MoP$_{2}$O$_{8}$ (P2$_{1}$2$_{1}$2), hole transport by r2SCAN+SOC (remark: The holes are so heavy that they may hop rather than move in bands, which the calculation assumes) → Seebeck coefficient at 600 K (doping 1e+18 per cm³) 815 μV/K, Seebeck coefficient at 600 K (doping 1e+19 per cm³) 617 μV/K, Seebeck coefficient at 600 K (doping 1e+20 per cm³) 418 μV/K, Seebeck coefficient at 600 K (doping 1e+21 per cm³) 215 μV/K
In$_{3}$AsSe$_{3}$ (Pmn2$_{1}$), at 300 K by r2SCAN+rVV10 → frequency below which heat is carried in 100 nm grains (50%) 43 cm-1, frequency below which heat is carried in 100 nm grains (90%) 106 cm-1